At the r²SCAN molecular dynamics level, one impact of a neutral 5 eV Cl atom on free monolayer of h-BN (incident along the normal, aimed at a point 0.1 Å from the highest B atom, on a line that passes 0.10 Å from B at the top and 1.38 Å from N at the top, slab at 0 K, depths below the host's highest atom, negative above it) (remark: one trajectory, not a mean) shows a projectile depth in the 118.5 fs snapshot of -2.42 Å.

According to r²SCAN+rVV10 on rev-vdW-DF2 geometries, an ordered monolayer of the carboxylic acid C12H22O2 (R-COOH → RCOO* + ½ H2, R = undec-10-enyl) on bare Al(111) (remark: not checked against measurements; a thicker slab binds a little more weakly; a small difference, which magnifies errors) has a reaction energy per additional molecule as coverage goes from 3.63 to 4.15 nm⁻² (negative if favourable) of -2.8 eV and a reaction energy per additional molecule as coverage goes from 4.15 to 4.84 nm⁻² (negative if favourable) of -2.6 eV.

At the ωB97M-V//ωB97X-D3(BJ) level, the gas-phase dissociative electron attachment e⁻ + Co(acac)(CO) → Co(CO)⁻ + acac (acac: acetylacetonato) (remark: not checked against measurements; spin-contaminated) shows a reaction threshold energy from thermochemistry at 0 K of 3.90 eV.

According to DFT-r2SCAN, the Si–Al complex (Si(N)–Al(Si)) in beta-Si3N4 (P63/m) (N site surrounded by 3 Si atoms averaging 1.73 Å away, m_tot(q = +3) = 1 μB, m_tot(q = +2) = 0 μB, q = +2 not in its ground-state configuration) (remark: one charge is never the lowest (negative U); such values missed their lab check) has a photoluminescence linewidth at 0 K for recombination of a conduction-band electron with the defect in charge state +3 of 0.61 eV.